Q: What does DFT (PBEsol) give for FePd₃Ni₂ in Cmmm, orthorhombic?
A: The polycrystalline longitudinal elastic wave velocity v_l is 5.518 km s⁻¹, the v_t (polycrystal) is 2.880 km s⁻¹ and the θ_D from elastic constants is 409.8 K.

Task: estimate the DFT (PBEsol) result for Ti₂NbCu₆Al₃ in P4/mmm, tetragonal (under biaxial strain of -1.5% in the (001) plane).
Answer: magnetic moment 0.08 Bohr magnetons per atom